First-principles data

Crystal  Symmetry  System  Method  Remark  Result
2H-tungsten disulphide  P63/mmc, #194  phosphorus interstitial  DFT-HSE06  a lower state may be missing; this method missed its lab check  maximum stable charge state 0.00 e; lower end of the stable charge-state range -1 e
triclinic ordered Hf0.5Zr0.5O2  P-1, #2  tungsten replacing zirconium, alloy with ordered site occupancies  r2SCAN with HSE06 band edges  -  maximum stable charge state 2 e
3C-SiC  F-43m  Cu on Si's site  r2SCAN with HSE06 band edges  a further charge may be stable; this method missed its lab check  maximum stable charge state 0.00 e
Ge4Se3S  P-1  Cl on Se's site, an ordered alloy, on the 2i site with 3 Ge neighbours at a mean 2.56 Å  DD-RSH-CAM  this method missed its lab check  maximum stable charge state 1 e; lower end of the stable charge-state range -1 e
ferroelectric lithium tantalate  R3c, #161  gadolinium replacing lithium  DFT-HSE06  a further charge may be stable  maximum stable charge state 2 e; lower end of the stable charge-state range 0.00 e
rhombohedral ZnInGaO4 (indium gallium zinc oxide)  R3m, #160  cobalt replacing gallium  r2SCAN with HSE06 band edges  a further charge may be stable; this method missed its lab check  maximum stable charge state 2 e; lower end of the stable charge-state range -1 e
ordered inverse spinel zinc orthostannate  P4122, #91  magnesium interstitial  DD-RSH-CAM  a further charge may be stable; a lower state may be missing; the guest may have taken a host atom's site; this method missed its lab check  maximum stable charge state 2 e
monoclinic As2Se3 (arsenic(III) selenide)  C2/m, #12  sodium replacing arsenic, 4i Wyckoff site, 3 Se neighbours, mean distance 2.47 Å  r2SCAN+rVV10 with HSE06 band edges  a further charge may be stable; this method missed its lab check  maximum stable charge state 0.00 e; lower end of the stable charge-state range -2 e